hydroxylated (101) face of α-cristobalite SiO₂ with 4.9 OH nm⁻² present as single silanols, gain peak (mostly the symmetric C-H stretch of CH2 bonded to C and Mo) in the infrared difference spectrum (after less before, reacting groups only, field normal to the surface, 20 cm-1 line width) of the step O-MoCl4* + AlEt3 → O-MoEtCl3* + AlEt2Cl (earlier: MoCl5 binds at O-H and loses Cl as HCl), supercell cross-section 1.6 nm²; r2SCAN+rVV10 (remark: not checked against measurements; the product may have lower forms); integrated absorption intensity A gained per cell, as for one IR line of equal height: 2.2 km/mol